HSE06 gives a substitutional strontium impurity at the hafnium site complexed with copper in an interstitial position in m-hafnium oxide (charge 0, spin 1/2, about C1 symmetry, nucleus: Cu with 4 O at 1.90 to 1.93 Å and 2 Hf at 2.55 Å, part of the defect and with the most spin) (remark: transition-metal guests' couplings missed their lab check; much of the isotropic part may be the PAW potential's error; the orbital term is left out, and may be large) a copper-63 isotropic hyperfine parameter of -378 MHz.